Calculations on zinc nitride fluoride in #26 with r²SCAN+rVV10 yield an average volume per atom of 13.0 A^3/atom.
Calculations on inverse perovskite Sc3InN with PBEsol yield a ratio of the largest to the smallest principal resistivity of 1.00, an electron-phonon resistivity at room temperature along the direction of highest conductivity of 19.54 μΩ-cm and a ρ(300 K) for 8 nm × 8 nm wire of 44.4 μΩ-cm.